Na2ScMoO4 [P2/m] | hybrid DFT (HSE06) | largest sphere-integrated Mo moment magnitude 1.70 Bohr magnetons
CaAuF4 [I4/mcm] | hybrid DFT (HSE06) | largest sphere-integrated Au moment magnitude 0.62 Bohr magnetons
Na2AuO2 [I4/mmm] | hybrid DFT (HSE06) | largest sphere-integrated O moment magnitude 0.35 Bohr magnetons | largest sphere-integrated Au moment magnitude 0.25 Bohr magnetons
K2UTaO6 [Fm-3m] | hybrid DFT (HSE06) | largest sphere-integrated U moment magnitude 0.89 Bohr magnetons
Cs4MnSb2Br12 [R-3m] | hybrid DFT (HSE06) | largest sphere-integrated Mn moment magnitude 4.51 Bohr magnetons
AgTeS2O8 [C2/m] | hybrid DFT (HSE06) | largest sphere-integrated Te moment magnitude 0.26 Bohr magnetons
monoclinic MnSO3·3H2O | hybrid DFT (HSE06) | largest sphere-integrated Mn moment magnitude 4.27 Bohr magnetons
Li4MnCr3(PO4)4 [Pm] | hybrid DFT (HSE06) | largest sphere-integrated Mn moment magnitude 4.23 Bohr magnetons | largest sphere-integrated Cr moment magnitude 3.16 Bohr magnetons
Y4NS2 [R-3m] | hybrid DFT (HSE06) | largest sphere-integrated Y moment magnitude 0.19 Bohr magnetons
K3Mg2VF9 [P-3m1] | hybrid DFT (HSE06) | largest sphere-integrated V moment magnitude 2.27 Bohr magnetons
GeTa3(PO4)6 [R3] | hybrid DFT (HSE06) | largest sphere-integrated Ta moment magnitude 0.37 Bohr magnetons
RbIrO3 [Cmcm] | hybrid DFT (HSE06) | largest sphere-integrated Ir moment magnitude 0.49 Bohr magnetons | largest sphere-integrated O moment magnitude 0.21 Bohr magnetons